{"formula": "(11-20) Hf2CN4 surface", "sg": "P-3m1", "case": "3.5 Å thin film", "xc": "HISS+SOC", "ionization potential (IP) [eV]": 5.77}
{"formula": "Cu2SnCl6", "sg": "R3", "case": "sheet, 1 layer", "xc": "TASK", "E_vac − E_CBM [eV]": 4.30}
{"formula": "(11-20) Y2Cu2GeSn surface", "sg": "P3m1", "case": "6.5 Å thin film", "xc": "DFT-PBEsol", "workfunction [eV]": 4.04}
{"formula": "CoNiAs", "sg": "F-43m", "case": "Pd substituting for Co, 1 in 8", "xc": "r2SCAN+rVV10", "ΔE_sub [eV]": -0.06}
{"formula": "(110) Zr2AuZn surface", "sg": "P4/mmm", "case": "8.7 Å thin film", "xc": "DFT-HSE06", "workfunction [eV]": 3.84}
{"formula": "2H-barium nickelate", "sg": "P6_3/mmc", "xc": "OFR2", "theoretical max. energy gap near E_F [eV]": 1.357, "theoretical ε(lowest unoccupied) − ε(highest occupied) [eV]": 1.357}
{"formula": "silicon diselenide", "sg": "P2_1/c", "case": "Be at the Si position (Be_Si) (site 2 of 2), 1 out of 8", "xc": "PET-OMAD-S (machine-learned potential)", "remark": "doubtful: it includes the strain energy of another functional's geometry", "ΔE_sub [eV]": 0.97}
{"formula": "Be3HgZn2Te6", "sg": "P3m1", "case": "Cl substituting for Te (next to 3 Be and 1 Zn), 1 in 18", "xc": "DFT-HSE06", "remark": "doubtful: it includes the strain energy of another functional's geometry", "ΔE_sub [eV]": 1.34}
{"formula": "Y4SiPTe2", "sg": "P2/m", "case": "As at the Si position (As_Si), 1 out of 4", "xc": "DFT-PBEsol", "DOS near E_F (about ±0.4 eV) [states/eV per atom]": 0.303}
{"formula": "lithium peroxide", "sg": "Pnma", "xc": "DFT-HSE06", "unit-cell parameter a [Å]": 5.309, "b [Å]": 3.958, "unit cell dimension c [Å]": 6.137, "D_calc [g/cm3]": 2.364, "⟨d_NN⟩ [Å]": 1.738, "minimum nearest-neighbour distance [Å]": 1.483, "experiment": "LiO (P63/mmc): density 2.31 g/cm³"}
{"formula": "Ru2CoAg", "sg": "P3m1", "xc": "AM05", "remark": "doubtful: it includes the strain energy of another functional's geometry", "enthalpy of formation [eV/atom]": 0.26}
{"formula": "LiCrBr4", "sg": "P2/m", "case": "sheet, 2 layers", "xc": "LDA+U", "harmonic mean of the directional hole effective masses [m_e]": 0.823, "highest spin moment of any atom [μ_B]": 3.204}